1. AlZnSbTe [R3m]: PBEsol (remark: doubtful) static dielectric constant 12.5
2. BaBiSbO6 [P312]: r2SCAN+D3(BJ)-ATM static dielectric constant 10.3
3. CaCu2SiS3Se [Cm]: PBEsol static dielectric constant 11.8
4. Ag2GaBTe4 [I-4]: r²SCAN (remark: doubtful) static dielectric constant 12.1
5. KNaSn2Br6 [R3]: PBEsol static dielectric constant 40.8
6. KPH2 [Imm2]: PBEsol static dielectric constant 6.4
7. Ga2SeTe2 [Cc], -1.5% biaxial strain in (010), no Poisson relaxation: PBEsol (remark: doubtful) static dielectric constant 14.0
8. In2Li2Se3Te [C2]: PBEsol static dielectric constant 9.5
9. ScY3Sr2O8 [Pmn21]: PBEsol static dielectric constant 20.7
10. tetragonal barium tungsten oxide, at 4.5 gigapascals: r²SCAN static dielectric constant 8.5 [experiment: BaWO4 (scheelite, I41/a) at ambient pressure: static permittivity 8.1 (ceramic, at microwave frequency)]
11. BiCaBaSbO6 [R3]: PBEsol static dielectric constant 24.3
12. CsBr3 [R-3m]: PBEsol static dielectric constant 8.7